Crystal; System; Theory; Ge-H Wiberg bond order (bond to the leaving group); Intrinsic atomic orbital (IAO) charge on the Ge center [e]; Intrinsic atomic orbital (IAO) charge of the departing hydrogen [e]; Wiberg bond order (WBO) of the forming germanium–fluorine bond
the transition state in the aqueous cleavage of the Ge-H bond of GeH2(GeH3)-H (a cluster model of germanium) by F⁻ with NH4⁺; "3 further explicit waters, etchant at 1 mol/L, its parts already together, direct path with no adduct; at this point: Ge-F forms, Ge-H breaks and H transfer"; ωB97M-V/SMD//B3LYP-D4; 0.30; 0.58; -0.21; 0.36